We ran LAK + Boltzmann transport with a constant mean free path on TaFeP (#62) (r2SCAN-relaxed structure, b < a < c) (remark: the same calculation in r2SCAN missed its lab check) and found that its ordinary weak-field Hall coefficient at 295 K (negative if electron-like) (field along a) is -5.94 ×10⁻¹⁰ m³/C, its ordinary weak-field Hall coefficient at 295 K (negative if electron-like) (field along b) is 6.47 ×10⁻¹⁰ m³/C, its ordinary weak-field Hall coefficient at 295 K (negative if electron-like) (field along c) is -7.64 ×10⁻¹⁰ m³/C and its ordinary weak-field Hall coefficient at 295 K (negative if electron-like) (averaged over directions) is -2.37 ×10⁻¹⁰ m³/C.